DFT results

PET-MAD-S 1.6 (machine-learned potential) run on intermetallic Mo2Ru (space group P4/mmm, no. 123) finished: volume = 15 Å3/atom